Calculated properties

low-density non-crystalline InGaZnO$_4$ (mass density 4.75 g/cm³), O atom (neighbours Ga at 1.96 Å (which has 5 O), In at 2.07 Å (5 O), In at 2.12 Å (4 O); H at 2.26 Å; 2.26 Å from the defect) at interstitial H (charge 0; as H on metal; nearest metals Zn at 1.8 Å, Zn at 1.8 Å, In at 2.7 Å, Ga at 2.9 Å and In at 3.1 Å) / HSE06 on r²SCAN geometries (remark: a learned potential made the glass; the structure isn't a minimum in HSE06; this form is never the stable one in HSE06) / net s spin on the atom (in its PAW sphere) 0.005 electrons / net p spin on the atom (in its PAW sphere) 0.106 electrons
amorphous In-Ga-Zn-O (In:Ga:Zn = 1:4:1), O atom (neighbours Ga at 1.88 Å (which has 4 O), Ga at 2.05 Å (5 O), In at 2.16 Å (4 O), Ga at 2.33 Å (6 O); 3.24 Å from the defect) at an O vacancy (charge +1; the missing O was bonded to 1 In, 1 Ga and 1 Zn; nearest metals In at 2.0 Å, Ga at 2.1 Å, Zn at 2.2 Å, Ga at 3.3 Å and Ga at 3.7 Å) / r²SCAN (remark: a learned potential made the glass; this form is never the stable one in HSE06) / net s spin on the atom (in its PAW sphere) 0.008 electrons / net p spin on the atom (in its PAW sphere) 0.061 electrons
amorphous In-Ga-Zn oxide (In:Ga:Zn = 2:1:2), O atom (neighbours Zn at 1.92 Å (which has 5 O), In at 2.01 Å (4 O), In at 2.02 Å (5 O); 3.02 Å from the defect) at an O vacancy (charge +1; the missing O was bonded to 2 In and 1 Zn; nearest metals In at 2.0 Å, In at 2.1 Å, Zn at 2.3 Å, Zn at 2.9 Å and Ga at 3.6 Å) / HSE06 on r²SCAN geometries (remark: a learned potential made the glass; it may ionize in a larger cell; this form is never the stable one in HSE06) / net s spin on the atom (in its PAW sphere) 0.005 electrons / net p spin on the atom (in its PAW sphere) 0.034 electrons
amorphous In-Ga-Zn-O (In:Ga:Zn = 1:2:1), Zn atom (neighbours O at 1.96, 2.00 and 2.09 Å; H at 1.64 Å; nearest metal Zn at 2.81 Å; 1.64 Å from the defect) at an O vacancy holding one H (charge 0; as H on metal; the missing O was bonded to 1 In and 2 Zn; nearest metals Zn at 1.8 Å, Zn at 1.8 Å, In at 2.6 Å, Ga at 3.3 Å and Ga at 3.7 Å) / LAK on r²SCAN geometries (remark: a learned potential made the glass; this form is never the stable one in HSE06) / net s spin on the atom (in its PAW sphere) 0.011 electrons / net p spin on the atom (in its PAW sphere) 0.010 electrons / net d spin on the atom (in its PAW sphere) 0.002 electrons